An atomically thin sheet of GaInTe$_{2}$ in P6$_{3}$mc (1 monolayer) was studied in SevenNet-0+D3(BJ) (machine-learned potential), where its cleavage energy equals 0.31 J/m2.
An atomically thin sheet of Pt$_{2}$TiS$_{2}$Se$_{4}$ in Cm (1 monolayer) was studied in PBE+D3(BJ), where its cleavage energy equals 0.53 J/m2.
An atomically thin sheet of SnSSe in C2/m (1 monolayer) was studied in r2SCAN+D3(BJ), where its cleavage energy equals 0.29 J/m2.
An atomically thin sheet of Sn$_{3}$TiS$_{7}$Se in Cm (2-layer) was studied in r2SCAN+D3(BJ), where its cleavage energy equals 0.31 J/m2.
Within rev-vdW-DF2, an atomically thin sheet of SnTiSe$_{4}$ in C2/m (1 monolayer) (remark: doubtful) is found to have a cleavage energy of 0.34 J/m2.
Within vdW-DF-cx, an atomically thin sheet of YCl$_{3}$ in C2/m (1 monolayer) is found to have a cleavage energy of 0.20 J/m2.
Within PBE+D3(BJ), an atomically thin sheet of MoSTe in Cm (1 monolayer) is found to have a cleavage energy of 0.52 J/m2.
Within PBEsol+D3(BJ), an atomically thin sheet of BeCl$_{2}$ in P$\bar{3}$m1 (1 monolayer) is found to have a cleavage energy of 0.30 J/m2.
An atomically thin sheet of MoWS$_{4}$ in Pmmn (1 monolayer) was studied in rev-vdW-DF2, where its cleavage energy equals 0.37 J/m2.
An atomically thin sheet of Sb$_{4}$Se$_{3}$Te$_{3}$ in Pmn2$_{1}$ (1 monolayer) was studied in PET-MAD-S 1.6+D3(BJ) (machine-learned potential), where its cleavage energy equals 0.45 J/m2.
Within PET-OMat-S+D3(BJ) (machine-learned potential), an atomically thin sheet of NbSe$_{2}$Br$_{2}$ in P$\bar{1}$ (1 monolayer) is found to have a cleavage energy of 0.30 J/m2.
An atomically thin sheet of In$_{2}$SeS in R3m (2-layer) was studied in PET-OMAD-S+D3(BJ) (machine-learned potential), where its cleavage energy equals 0.50 J/m2.
Within PET-OMAD-S+D3(BJ) (machine-learned potential), a sheet of Mo2TeS3 in Cm (2 layers) is found to have a cleavage energy of 0.94 J/m2.
An atomically thin sheet of ZrHf$_{2}$S$_{6}$ in C2/m (2-layer) was studied in PET-OMAD-S+D3(BJ) (machine-learned potential), where its cleavage energy equals 0.70 J/m2.
A sheet of Sb2SeSTe in P2/m (3 layers) was studied in PBE+D3(BJ), where its cleavage energy equals 0.40 J/m2.
An atomically thin sheet of TaSSe in P6$_{3}$mc (4-layer) was studied in PBE+D3(BJ), where its cleavage energy equals 0.61 J/m2.